PBEsol run on Ba2Cd2Se3SO16 [P1] finished: formation energy = -1.5 eV per atom
HSE06 run on Sb2Si3S9 [P6_3/m] finished: formation energy = -0.4 eV per atom